First-principles data

Within r2SCAN+rVV10, the reaction NH2* → NH* + H* (ligand's decomposition on a metal; following NH3 → NH2* + H) on clean Al(111) (periodic surface cell, 1.10 nm²) (remark: not checked against measurements) is found to have a forward activation energy of 1.23 eV and a reverse activation barrier E_a(rev) of 1.55 eV.
Within r2SCAN ΔSCF, C on P's site next to P on In's site in zinc-blende InP in F-43m (charge +1, atom: P with 1 C at 1.78 Å and 3 P at 2.30 Å, part of the defect) (remark: such values missed their lab check, which had only other elements; one k-point can split like atoms by about 0.3 eV) is found to have a P 2p core-level shift (CLS) referenced to the ideal bulk crystal of 3.41 eV, an initial-state component of the phosphorus 2p XPS chemical shift, referenced to the defect-free host of 3.20 eV and a ΔE_B(P 2p) due to final-state effects (vs. the pristine host) of 0.21 eV.